First-principles data

We ran PBEsol on the (11-20) surface of CaYTeSe (R3m) (8.4 Å film) and found that its electron work function is 2.9 eV.
We ran PBEsol on the (100) facet of Cd₃Zn₂Se₂Te₃ (Imm2) (6.5 Å thick layer) and found that its specific surface energy is 0.3 J m-2.
We ran r2SCAN+D3(BJ)-ATM on the (10-10) surface of Fr2ThI6 (P-3m1) (14.5 Å film) and found that its ionization energy is 5.8 eV.
When a neutral Cu monovacancy (V_Cu) in Hf₄CuZn intermetallic (P4/mcc) (24-atom supercell, elemental reference states) is calculated with r2SCAN+D3(BJ), the defect formation enthalpy ΔH_f is 1.5 eV.
We ran r2SCAN+rVV10 on a neutral As monovacancy (V_As) in BaGeAs₂O₈ (C2/m) (36-atom supercell) and found that its net spin magnetization integrated over the cell is 1 Bohr magnetons and its maximum local spin moment is 0.665 Bohr magnetons.
We ran PBEsol on neutral antisite Sb on the Hf sublattice (Sb_Hf) (15-fold site) in Hf₁₀PtSb₅ (hafnium platinum antimonide) (C2) (32-atom supercell, elemental reference states) and found that its defect formation enthalpy ΔH_f is 1.5 eV.
We ran HSE06 on the (100) facet of orthorhombic calcium metastannate (5.7 Å thick layer) and found that its EA is 3.1 eV.
When Pt substituting for Cu (Pt_Cu) in chalcopyrite copper indium disulfide (I-42d) (x_Pt = 25%) is calculated with optB86b-vdW, the calculated E_gap (HOMO-LUMO) is 0.000 eV.